Computed values

[SevenNet-l3i5 (machine-learned potential)] tetramanganese nitride (#221), +3% biaxial strain parallel to (110): strain energy = 19.04 meV atom⁻¹, half-trace of the in-plane stress tensor (compression negative) = 9.803 GPa
[MACE-MPA-0 (machine-learned potential)] TaTiCo3Cu (R3m), +1.6% uniaxial strain along [0001]: strain energy = 2.276 meV atom⁻¹, axial stress under uniaxial loading (tensile positive) = 3.571 GPa